According to DFT (PBEsol), CsAgPtF₆ [P312] has a calculated minimum direct energy gap of 2.140 eV.
According to SG4, Pb₃ZnSSe₃ [Cm] (on the lattice of Pb3CdSSe3) has a calculated minimum direct energy gap of 0.751 eV.